Task: estimate the DFT-PBEsol result for FeCoSi (P3m1) (+2% biaxial strain in the (11-20) plane).
Answer: magnetic moment per atom 0.96 Bohr magnetons per atom

Task: estimate the rev-vdW-DF2 result for Fe3In (P63/mmc) (spins 120° order).
Answer: magnetic moment per atom 0.00 Bohr magnetons per atom

Task: estimate the AM05 result for Li₁₄Mn₂O₉ (P3̄) ((0001) biaxial strain, ε = +2%).
Answer: magnetic moment per atom 0.40 Bohr magnetons per atom

Task: estimate the vdW-DF-cx result for Fe₂Nb₃W (P4/mmm) (spins antiparallel between neighbouring (110) planes).
Answer: magnetic moment per atom 0.00 Bohr magnetons per atom

Q: What does DFT (r2SCAN) give for Fe2Ir5 (Immm) (remark: not the ground state)?
A: The magnetic moment per atom is 0.80 Bohr magnetons per atom.

Task: estimate the hybrid DFT (HSE06) result for Fe3N2 (I4/mmm) (spins alternating (100) planes).
Answer: magnetic moment per atom 0.00 Bohr magnetons per atom

Task: estimate the DFT-PBEsol result for Ni₇Sn (P6̄m2) ((0001) biaxial strain, ε = -1.2%).
Answer: magnetic moment per atom 0.28 Bohr magnetons per atom

Q: What does DFT-PBEsol give for ordered MgMnS₁.₅Te₀.₅ (Cm) (uud spin arrangement)?
A: The magnetic moment per atom is 0.42 Bohr magnetons per atom.

Task: estimate the DFT-PBEsol result for Co₃MoRu₆ (P3m1).
Answer: magnetic moment per atom 0.36 Bohr magnetons per atom

Task: estimate the PBEsol+SOC result for Co₆Sc₄TaZr (I4/mmm).
Answer: magnetic moment per atom 0.24 Bohr magnetons per atom

Task: estimate the HSEsol result for Fe₃GeO₄ (I4̄2m) (remark: not the ground state).
Answer: magnetic moment per atom 1.50 Bohr magnetons per atom

Q: What does DFT (r2SCAN) give for CoFe₅Ni (Cm) ((100) biaxial strain, ε = -1.5%)?
A: The magnetic moment per atom is 2.37 Bohr magnetons per atom.

Task: estimate the hybrid DFT (HSE06) result for CrGeO₄ (P4̄2₁m) (keeping the MoGeO₄ lattice).
Answer: magnetic moment per atom 0.33 Bohr magnetons per atom

Q: What does DFT-PBEsol give for AgCl₆Mo (R3̄)?
A: The magnetic moment per atom is 0.12 Bohr magnetons per atom.

Task: estimate the DFT (r2SCAN) result for Fe₅Sn (P3̄m1) ((0001) biaxial strain, ε = -1.5%).
Answer: magnetic moment per atom 2.17 Bohr magnetons per atom

Task: estimate the AM05 result for Al₂CoFeMn₂Rh₂ (P4̄m2).
Answer: magnetic moment per atom 0.88 Bohr magnetons per atom

Task: estimate the DFT-PBEsol result for Fe5Al (C2/m) (spins ferromagnetic).
Answer: magnetic moment per atom 1.62 Bohr magnetons per atom

Q: What does DFT (r2SCAN) give for Mg3HfTi2Ag6 (Cmmm) (+2% uniaxial strain along [100], other dimensions held)?
A: The magnetic moment per atom is 0.27 Bohr magnetons per atom.

Task: estimate the LAK result for CoMoRu (P6₃/mmc) (keeping the TaRuCo lattice).
Answer: magnetic moment per atom 0.24 Bohr magnetons per atom

Q: What does hybrid DFT (HSE06) give for F₆SrV (R3̄m) (spins antiparallel between neighbouring (101̄1) planes)?
A: The magnetic moment per atom is 0.00 Bohr magnetons per atom.

Q: What does N12 give for HO₂Sm (P2₁/m)?
A: The magnetic moment per atom is 1.25 Bohr magnetons per atom.

Task: estimate the DFT (r2SCAN) result for AuFe₂Ni₄ (Imm2).
Answer: magnetic moment per atom 1.25 Bohr magnetons per atom

Q: What does hybrid DFT (HSE06) give for B2 MnNi?
A: The magnetic moment per atom is 0.09 Bohr magnetons per atom.

Q: What does TASK give for Cl₆InMgTi (P312) (keeping the InCdTiCl₆ lattice)?
A: The magnetic moment per atom is 0.11 Bohr magnetons per atom.